Calculated properties

According to PBEsol + dilute-defect thermodynamics, an Al vacancy in Al3Ti in #139 (Al3Ti-type (D0_22) structure, site symmetry -4m2, multiplicity 4) (remark: the same calculation in r2SCAN missed its lab check on diffusion in compounds) has an effective formation energy at 300 °C in the stoichiometric crystal of 2.59 eV, an Arrhenius formation energy at 300 °C in Al-rich material (0.2 at.% excess Al) of 2.90 eV and an Arrhenius formation energy at 300 °C in Ti-rich material (0.2 at.% excess Ti) of 2.27 eV. According to r²SCAN, NiAl in #221 (stretched equally in all directions within (110), thickness unconstrained) has a mean in-plane true stress σ∥ (biaxial ε = 12%) of 20.6 GPa, a mean in-plane true stress σ∥ (biaxial ε = 13%) of 20.5 GPa and a mean in-plane true stress σ∥ (biaxial ε = 14%) of 19.8 GPa.